amorphous Hf–Y–La–O (28.2 at.% Hf, 3.4 at.% Y, 2.7 at.% La and 65.6 at.% O) was studied in r2SCAN+rVV10 (remark: a learned potential made the glass), where its Cahill-Pohl minimum thermal conductivity at 300 K equals 0.89 W/(m K), its Cahill-Pohl minimum thermal conductivity at high temperature equals 0.98 W/(m K), its longitudinal speed of sound equals 4.74 km/s and its transverse speed of sound equals 2.44 km/s.
Within r2SCAN+rVV10, amorphous Si–Ba–O–N (38.9 at.% Si, 2.9 at.% Ba, 13.4 at.% O and 44.8 at.% N) (remark: a learned potential made the glass) is found to have a Cahill-Pohl minimum thermal conductivity at 300 K of 1.4 W/(m K), a Cahill-Pohl minimum thermal conductivity at high temperature of 1.8 W/(m K), a longitudinal speed of sound of 8.21 km/s and a transverse speed of sound of 4.70 km/s.
amorphous Si–Ba–La–O–N (26.7 at.% Si, 7.6 at.% Ba, 3.8 at.% La, 51.9 at.% O and 9.9 at.% N) was studied in r2SCAN+rVV10 (remark: a learned potential made the glass), where its Cahill-Pohl minimum thermal conductivity at 300 K equals 0.91 W/(m K), its Cahill-Pohl minimum thermal conductivity at high temperature equals 1.0 W/(m K), its longitudinal speed of sound equals 5.22 km/s and its transverse speed of sound equals 2.84 km/s.
Within r2SCAN+rVV10, amorphous GeSbSe (atomic ratio Ge:Sb:Se = 13:46:41) (remark: a learned potential made the glass; its conductivities tend to be high) is found to have a Cahill-Pohl minimum thermal conductivity at 300 K of 0.29 W/(m K), a Cahill-Pohl minimum thermal conductivity at high temperature of 0.29 W/(m K), a longitudinal speed of sound of 2.42 km/s and a transverse speed of sound of 1.32 km/s.
Within r2SCAN+rVV10, amorphous Hf–Al–La–Zr–O (15.2 at.% Hf, 9 at.% Al, 7.6 at.% La, 4.3 at.% Zr and 63.9 at.% O) (remark: a learned potential made the glass) is found to have a Cahill-Pohl minimum thermal conductivity at 300 K of 0.93 W/(m K), a Cahill-Pohl minimum thermal conductivity at high temperature of 1.0 W/(m K), a longitudinal speed of sound of 5.09 km/s and a transverse speed of sound of 2.65 km/s.
Within r2SCAN+rVV10, amorphous Si–B–Ti–O (17.6 at.% Si, 10.9 at.% B, 6.7 at.% Ti and 64.9 at.% O) (remark: a learned potential made the glass) is found to have a Cahill-Pohl minimum thermal conductivity at 300 K of 0.93 W/(m K), a Cahill-Pohl minimum thermal conductivity at high temperature of 1.0 W/(m K), a longitudinal speed of sound of 4.90 km/s and a transverse speed of sound of 2.89 km/s.
amorphous Si–Ba–O (27 at.% Si, 9.5 at.% Ba and 63.5 at.% O) was studied in r2SCAN+rVV10 (remark: a learned potential made the glass), where its Cahill-Pohl minimum thermal conductivity at 300 K equals 0.82 W/(m K), its Cahill-Pohl minimum thermal conductivity at high temperature equals 0.89 W/(m K), its longitudinal speed of sound equals 4.67 km/s and its transverse speed of sound equals 2.64 km/s.
Within r2SCAN+rVV10, amorphous SiC<sub>0.435</sub>N<sub>0.739</sub> (2.993 g/cc) (remark: a learned potential made the glass) is found to have a Cahill-Pohl minimum thermal conductivity at 300 K of 1.6 W/(m K), a Cahill-Pohl minimum thermal conductivity at high temperature of 2.6 W/(m K), a longitudinal speed of sound of 10.5 km/s and a transverse speed of sound of 6.41 km/s.
Within r2SCAN+rVV10, amorphous Ge12As7S81 (remark: a learned potential made the glass; its conductivities tend to be high) is found to have a Cahill-Pohl minimum thermal conductivity at 300 K of 0.30 W/(m K), a Cahill-Pohl minimum thermal conductivity at high temperature of 0.31 W/(m K), a longitudinal speed of sound of 2.45 km/s and a transverse speed of sound of 1.27 km/s.
Within r2SCAN+rVV10, amorphous Hf–Y–O (25.5 at.% Hf, 9.4 at.% Y and 65.1 at.% O) (remark: a learned potential made the glass) is found to have a Cahill-Pohl minimum thermal conductivity at 300 K of 0.90 W/(m K), a Cahill-Pohl minimum thermal conductivity at high temperature of 1.0 W/(m K), a longitudinal speed of sound of 4.84 km/s and a transverse speed of sound of 2.52 km/s.
amorphous SiBC:H (30 at.% Si, 6 at.% B, 50 at.% C and 14 at.% H, 2.181 g/cc) was studied in r2SCAN+rVV10 (remark: a learned potential made the glass), where its Cahill-Pohl minimum thermal conductivity at 300 K equals 1.5 W/(m K), its Cahill-Pohl minimum thermal conductivity at high temperature equals 2.2 W/(m K), its longitudinal speed of sound equals 9.26 km/s and its transverse speed of sound equals 5.69 km/s.
Within r2SCAN+rVV10, amorphous GeAsS (atomic ratio Ge:As:S = 40:25:35) (remark: a learned potential made the glass; its conductivities tend to be high) is found to have a Cahill-Pohl minimum thermal conductivity at 300 K of 0.47 W/(m K), a Cahill-Pohl minimum thermal conductivity at high temperature of 0.49 W/(m K), a longitudinal speed of sound of 3.42 km/s and a transverse speed of sound of 1.95 km/s.
amorphous Sb14Se64Te13S9 was studied in r2SCAN+rVV10 (remark: a learned potential made the glass; its conductivities tend to be high), where its Cahill-Pohl minimum thermal conductivity at 300 K equals 0.24 W/(m K), its Cahill-Pohl minimum thermal conductivity at high temperature equals 0.24 W/(m K), its longitudinal speed of sound equals 2.08 km/s and its transverse speed of sound equals 1.10 km/s.
amorphous GaGeTe (atomic ratio Ga:Ge:Te = 8:26:66) was studied in r2SCAN+rVV10 (remark: a learned potential made the glass; its conductivities tend to be high), where its Cahill-Pohl minimum thermal conductivity at 300 K equals 0.26 W/(m K), its Cahill-Pohl minimum thermal conductivity at high temperature equals 0.26 W/(m K), its longitudinal speed of sound equals 2.34 km/s and its transverse speed of sound equals 1.28 km/s.
amorphous SiN:H (30 at.% Si, 20 at.% N and 50 at.% H, 1.970 g/cc) was studied in r2SCAN+rVV10 (remark: a learned potential made the glass), where its Cahill-Pohl minimum thermal conductivity at 300 K equals 1.3 W/(m K), its Cahill-Pohl minimum thermal conductivity at high temperature equals 1.6 W/(m K), its longitudinal speed of sound equals 6.28 km/s and its transverse speed of sound equals 3.38 km/s.
Within r2SCAN+rVV10, amorphous Hf90La5Ta5 oxide (remark: a learned potential made the glass) is found to have a Cahill-Pohl minimum thermal conductivity at 300 K of 0.89 W/(m K), a Cahill-Pohl minimum thermal conductivity at high temperature of 0.98 W/(m K), a longitudinal speed of sound of 4.70 km/s and a transverse speed of sound of 2.45 km/s.